DFT results

## Ca2O8PdV2 in C2/m, #12
r2SCAN+rVV10 results
formation energy: -2.61 eV/atom

## M-fergusonite NbO4Tb
r²SCAN results
density: 7.04 g/cm³
energy above competing phases: -120 meV/atom

## Ir3MgSb3V2 in Imm2, #44
r²SCAN results
bulk modulus: 162 GPa

## BHf3N2 in Immm, #71, (0 1 0) face
r²SCAN results
work function: 3.11 eV

## LiVRuGe in F-43m
r²SCAN results
density: 7.47 g/cm³
energy above competing phases: -5 meV/atom
cohesive energy: 4.53 eV/atom

## K2O7Ti3 in P21/m, #11
r2SCAN+U results
density: 3.44 g/cm³
energy above competing phases: -6 meV/atom

## F5HMn3 in Cmmm, #65
r2SCAN+U results
shear modulus: 29 GPa
Young's modulus: 78 GPa

## In3Te in R-3m, #166, (0001) face
r2SCAN+rVV10 results
surface energy: 0.51 J/m2

## Fe3Co3Ni2 in Pmmm
r²SCAN results
magnetic moment: 1.96 μB/atom

## BeMg4O25Si10 in Cmme, #67
r²SCAN results
electronic permittivity: 2.23
lowest optical vibration at Γ: -28 cm⁻¹
highest vibration at Γ, with the longitudinal shift: 1253 cm⁻¹

## Cd3Cs2Te4 in Ibam, #72, temperature: 300
Boltzmann equation in r2SCAN+rVV10 results
mean lattice thermal conductivity at 300 K by the Boltzmann equation in r2SCAN: 0.53 W/(m K)
lattice thermal conductivity in its worst direction at 300 K by the Boltzmann equation in r2SCAN: 0.44 W/(m K)
ratio of the best direction's lattice thermal conductivity to the worst's at 300 K by the Boltzmann equation in r2SCAN: 1.30
mean width of the phonons, as a share of their frequency, in r2SCAN with dispersion forces at 300 K: 3.7 %
share of the lattice thermal conductivity that is tunnelling between modes in r2SCAN with dispersion forces at 300 K: 20 %

## Sb2Zn in Pbca, #61
HSE results
computed least direct gap: 0.88 eV